AlSc5N6 (space group C2/m), [100] axis strained uniaxially by +0.5% by DFT-PBE (remark: doubtful: the gap is so narrow that the bands may be inverted) => directionally averaged hole effective mass (harmonic mean) 0.333 m₀
SnMg2SiO6 (space group Cm) by DFT (LDA) (remark: doubtful) => directionally averaged hole effective mass (harmonic mean) 3.578 m₀
beta-lithium gallium oxide, biaxial ε∥ = +0.5%, (010) plane by DFT-PBE => directionally averaged hole effective mass (harmonic mean) 1.171 m₀, E_strained − E_unstrained 0.233 meV per atom, average in-plane normal stress (+ tensile, − compressive) 0.808 GPa
KSbS2 (space group C2/c) by DFT-PBEsol => directionally averaged hole effective mass (harmonic mean) 0.808 m₀
AlB2N3 (space group R32), at 0.5 GPa by rVV10 => directionally averaged hole effective mass (harmonic mean) 0.947 m₀
GeSb2S2Te2 (space group R3m), biaxial ε∥ = +1%, (0001) plane by rVV10 => directionally averaged hole effective mass (harmonic mean) 0.456 m₀, E_strained − E_unstrained 1.413 meV per atom, average in-plane normal stress (+ tensile, − compressive) 0.793 GPa
silicon dioxide (SiO2) (space group Ima2), biaxial ε∥ = +1.6%, (001) plane by GLLB-SC (remark: doubtful) => directionally averaged hole effective mass (harmonic mean) 7.423 m₀
GaInSc4N6 (space group Cm) by DFT-PBEsol (remark: doubtful) => directionally averaged hole effective mass (harmonic mean) 0.656 m₀
Zn4CdS5 (space group R3m), biaxial ε∥ = +1.2%, (10-10) plane by DFT-PBE => directionally averaged hole effective mass (harmonic mean) 0.562 m₀, E_strained − E_unstrained 2.355 meV per atom, average in-plane normal stress (+ tensile, − compressive) 1.406 GPa
InGa2P2As (space group P3m1) by RPBE => directionally averaged hole effective mass (harmonic mean) 0.150 m₀
Sn3S5Se (space group P3m1), biaxial ε∥ = -2.25%, (0001) plane by DFT-PBEsol => directionally averaged hole effective mass (harmonic mean) 0.457 m₀
molybdenum sulfide selenide (MoSeS) (space group C2/m), biaxial ε∥ = -1%, (100) plane by r2SCAN+D3(BJ) => directionally averaged hole effective mass (harmonic mean) 0.894 m₀, E_strained − E_unstrained 3.329 meV per atom, average in-plane normal stress (+ tensile, − compressive) -2.643 GPa
Al2SeS, sheet, +1.5% biaxial strain in its plane by r2SCAN+D4 (remark: doubtful) => directionally averaged hole effective mass (harmonic mean) 2.561 m₀
Cd4Se2STe (space group Pmm2), [100] axis strained uniaxially by -3% by DFT-r2SCAN => directionally averaged hole effective mass (harmonic mean) 0.498 m₀, E_strained − E_unstrained 4.063 meV per atom, applied uniaxial stress (σ > 0 for tension) -1.393 GPa
Sn2CO6 (space group C222) by DFT-PBE (remark: doubtful) => directionally averaged hole effective mass (harmonic mean) 5.186 m₀
Hf2SrBaO6 (space group P4/mmm), [010] axis strained uniaxially by +2% by DFT-r2SCAN (remark: doubtful) => directionally averaged hole effective mass (harmonic mean) 1.324 m₀
CuLi2TeS3I (space group Cm), biaxial ε∥ = +2%, (010) plane by PBE+D3 => directionally averaged hole effective mass (harmonic mean) 0.752 m₀
Y2InGa3N6 (space group P31m) by r2SCAN+rVV10 (remark: doubtful) => directionally averaged hole effective mass (harmonic mean) 4.000 m₀
WMoO6 (space group P21), -1% biaxial strain in the (001) plane by DFT-PBEsol (remark: doubtful) => directionally averaged hole effective mass (harmonic mean) 1.736 m₀
HfZr3O8 (space group Pmm2) by DFT-PBEsol (remark: doubtful) => directionally averaged hole effective mass (harmonic mean) 1.716 m₀
VGaC2 (space group P63mc) by DFT-PBEsol => directionally averaged hole effective mass (harmonic mean) 0.732 m₀
Ga3AlN4 (space group P3m1) by DFT-PBE => directionally averaged hole effective mass (harmonic mean) 0.549 m₀
MgZnTi2O6 (space group R3), +0.5% biaxial strain in the (0001) plane by WC (remark: doubtful) => directionally averaged hole effective mass (harmonic mean) 2.078 m₀
Hf2S3Se (space group P3m1), at 2 GPa by DFT (LDA) (remark: doubtful: the gap is so narrow that the bands may be inverted) => directionally averaged hole effective mass (harmonic mean) 0.269 m₀
PZT 50/50 (Pb2ZrTiO6) (space group Pmm2) by DFT (LDA) (remark: doubtful) => directionally averaged hole effective mass (harmonic mean) 0.534 m₀
pyrochlore indium germanate by DFT-r2SCAN => directionally averaged hole effective mass (harmonic mean) 1.878 m₀
Al2In4P3As3 (space group P3m1) by RPBE => directionally averaged hole effective mass (harmonic mean) 0.157 m₀
Hf4CoIr3Sb4 (space group P-43m), +3% uniaxial strain along [111] by DFT-PBEsol => directionally averaged hole effective mass (harmonic mean) 0.324 m₀, E_strained − E_unstrained 10.88 meV per atom, applied uniaxial stress (σ > 0 for tension) 5.818 GPa
HgCaMg2Se4 (space group R3m) by DFT-PBE => directionally averaged hole effective mass (harmonic mean) 0.499 m₀
β-silicon nitride by GFN1-xTB (tight binding) => directionally averaged hole effective mass (harmonic mean) 1.693 m₀
Sn9Si3O16 (space group C222), +3% biaxial strain in the (001) plane, other dimensions held by DFT-PBEsol (remark: doubtful) => directionally averaged hole effective mass (harmonic mean) 2.228 m₀
HgCd7Se8 (space group P3m1) by LAK => directionally averaged hole effective mass (harmonic mean) 0.322 m₀